DFT results

## Li6H2ClF3 in Cm
HSE06+BSE results
E_B of the lowest-lying direct exciton: 0.849 eV
E_opt (first bright exciton): 4.660 eV
index of refraction at 589 nm (excitons included): 1.797